Task: estimate the r²SCAN+rVV10 result for a loss peak (mostly the bend of OH bonded to Hf and In) in the infrared difference spectrum (after less before, reacting groups only, field normal to the surface, 20 cm-1 line width) of the step O-H* + O-HfCl3* → (O)2HfCl2* + HCl (earlier: HfCl4 binds at O-H and loses Cl as HCl) on a-InGaZnO4 terminated by OH at an areal density of 6.9 nm⁻² (1.2 nm² supercell) (remark: not checked against measurements; one small patch, and a learned potential made the glass; the product may have lower forms).
Answer: IR intensity loss per cell (equivalent single line of the same peak height) 15 km/mol

Q: What does DFT (PBEsol) give for the band of the symmetric C-H stretch of CH3 bonded to Zn (one mode per cell) at the reacting site after the step Zn(CH3)2(g) + H* → ZnCH3* + CH4(g) (at a surface P atom; with one H on each dimer) on H-covered In0.5Ga0.5P(001)-2×2 (1.3 nm² cell) (remark: the product may have lower forms)?
A: The d_avg of the bonds involved in the stretching mode is 1.102 Å.